A (001) slab of PdCoY₄ [C2/c] (thickness t = 7.6 Å) was studied in LDA, where its vacuum work function equals 2.41 eV. Experiment gives CsH2N (tetragonal, P4/nmm) a density of 3.7 g/cm³ (298 K). Within HSE06, CsH2N [P21/m] is found to have a lattice parameter a of 5.214 angstrom, a cell parameter along the b axis of 4.329 angstrom, a lattice parameter c of 6.762 angstrom, a density of 3.297 g/cm3, an average distance from each atom to its closest neighbor of 1.539 angstrom and an interaxial angle β in the conventional cell of 100.7 °. Within PBEsol, a Sn dopant on a Ti site (Sn_Ti) in VTi₂O₅ [C2/c] (1-in-8 replacement) (remark: doubtful: it relaxed to a cell whose proportions differ from the given one's by over 8%) is found to have a cell spin magnetic moment of 10.04 μB and a largest on-site spin moment of 1.632 μB. Within HSE06, a (100) slab of ordered Cd₀.₅Hg₀.₅S₀.₅Se₀.₅ [Pmn2₁] (thickness t = 4.2 Å) is found to have an EA of 3.67 eV.